First-principles data

The (03-32) surface of BiMgSbO6 (P321) was studied in band alignment in G0W0 (on r²SCAN's bands) (remark: a learned potential puts a cut that couldn't be used 0.15 J/m² lower), where its E_vac − E_VBM (G0W0, lowest-energy surface) equals 8.55 eV and its G0W0 electron affinity equals 6.41 eV.
Within band alignment in G0W0 (on r²SCAN's bands), a (10-11) slab of Ho₂Se₃O₉ (No. 176) (remark: 4f levels left out) is found to have an E_vac − E_VBM (G0W0, lowest-energy surface) of 8.80 eV and an EA (G0W0, most stable surface) of 1.16 eV.
The (001) surface of KNa5Ba3O6 (P21/m) was studied in band alignment in G0W0 (on r²SCAN's bands), where its E_vac − E_VBM (G0W0, lowest-energy surface) equals 3.27 eV and its G0W0 electron affinity equals -1.53 eV.
Within band alignment in G0W0 (on r²SCAN's bands), a (010) slab of AlBa₃HO₄ (No. 62) (remark: about 0.5 eV more on a face of like energy) is found to have an E_vac − E_VBM (G0W0, lowest-energy surface) of 4.78 eV and a G0W0 electron affinity of -1.55 eV.
Within band alignment in G0W0 (on r²SCAN's bands), a (110) slab of Sn₂Mg₆NaK₂RbO₁₂ (No. 12) (remark: a learned potential puts a cut that couldn't be used 0.76 J/m² lower) is found to have an E_vac − E_VBM (G0W0, lowest-energy surface) of 6.37 eV and a G0W0 electron affinity of 0.45 eV.
A (01-12) slab of Cs₃BS₃ (No. 167) was studied in G0W0@r²SCAN, with the vacuum from r²SCAN, where its E_vac − E_VBM (G0W0, lowest-energy surface) equals 5.18 eV and its G0W0 electron affinity equals 1.04 eV.
Within band alignment in G0W0 (on r²SCAN's bands), a (100) slab of aluminum orthoborate (No. 15) is found to have an E_vac − E_VBM (G0W0, lowest-energy surface) of 8.88 eV and an EA (G0W0, most stable surface) of -1.34 eV.
Within G0W0@r²SCAN, with the vacuum from r²SCAN, the (010) surface of GaAl3O6 (Pna21) (remark: about 1.1 eV less on a face of like energy; a learned potential puts a cut that couldn't be used 0.34 J/m² lower) is found to have an E_vac − E_VBM (G0W0, lowest-energy surface) of 10.10 eV and an EA (G0W0, most stable surface) of 2.89 eV.
A (0001) slab of CsTaP₂O₈ (No. 147) was studied in band alignment in G0W0 (on r²SCAN's bands), where its E_vac − E_VBM (G0W0, lowest-energy surface) equals 7.76 eV and its EA (G0W0, most stable surface) equals 1.01 eV.
Within G0W0@r²SCAN, with the vacuum from r²SCAN, a (001) slab of strontium orthosilicate (No. 62) (remark: from the mean of two faces 0.4 eV apart; about 1.9 eV more on a face of like energy) is found to have an E_vac − E_VBM (G0W0, lowest-energy surface) of 6.29 eV and an EA (G0W0, most stable surface) of -0.09 eV.
Within band alignment in G0W0 (on r²SCAN's bands), the (0001) surface of Si7C7F (P-3m1) is found to have an E_vac − E_VBM (G0W0, lowest-energy surface) of 8.87 eV and a G0W0 electron affinity of 6.15 eV.
A (001) slab of Th₄Ba₂LiKCO₃F₁₂ (No. 65) was studied in band alignment in G0W0 (on r²SCAN's bands), where its E_vac − E_VBM (G0W0, lowest-energy surface) equals 2.18 eV and its G0W0 electron affinity equals -2.90 eV.